DFT results

Q: What does PET-OMat-S (machine-learned potential) give for In₄BiP₃ in Imma?
A: The maximum phonon frequency at Γ (simulation cell) is 309.7 cm⁻¹ and the ΔE_mix vs. P42/mnm InBi and P42/mnm InP is 49.70 meV per atom.

Q: What does rVV10 give for C7NH3Se in P1?
A: The maximum phonon frequency at Γ (simulation cell) is 3120 cm⁻¹.

Q: What does PET-OMAD-S (machine-learned potential) give for SnGePb6 in P-42m?
A: The maximum phonon frequency at Γ (simulation cell) is 162.2 cm⁻¹.

Q: What does MACE-MPA-0 (machine-learned potential) give for Lu₄Te₃S₂O₂ in C2?
A: The maximum phonon frequency at Γ (simulation cell) is 556.6 cm⁻¹.

Q: What does PET-MAD-S 1.6 (machine-learned potential) give for La₄Po₃Te in Pm-3m?
A: The maximum phonon frequency at Γ (simulation cell) is 126.0 cm⁻¹ and the ΔE_mix vs. Fm-3m LaPo and Fm-3m LaTe is 12.37 meV per atom.

Q: What does PET-MAD-S 1.6 (machine-learned potential) give for Cs₂Li₂SeS in P-1?
A: The maximum phonon frequency at Γ (simulation cell) is 649.3 cm⁻¹ and the ΔE_mix vs. Cmcm CsLiSe and Cmcm CsLiS is 1.306 meV per atom.

Task: estimate the MACE-MPA-0 (machine-learned potential) result for Er₄Co₄B₃C in Fmmm.
Answer: maximum phonon frequency at Γ (simulation cell) 889.0 cm⁻¹

Task: estimate the PET-MAD-S 1.6 (machine-learned potential) result for Li₃Ca₃Zn₅Sn in Imm2.
Answer: maximum phonon frequency at Γ (simulation cell) 394.0 cm⁻¹